tetragonal DyGe2Rh2(103) surface (I4/mmm), Rh-terminated, with Ge beneath
functional: r²SCAN
workfunction: 4.37 eV

cubic GaLa3O(100) surface (Pm-3m), La2O-terminated, with LaGa beneath
functional: r2SCAN+rVV10
workfunction: 2.77 eV

G-phase Co16Si7Ta6(100) surface, terminated by a half-occupied layer of Si, with Ta beneath
functional: r²SCAN
workfunction: 4.67 eV

tetragonal B2CrIr5Mg2(110) surface (P4/mbm), MgIr2-terminated, with B beneath
functional: r²SCAN
workfunction: 4.80 eV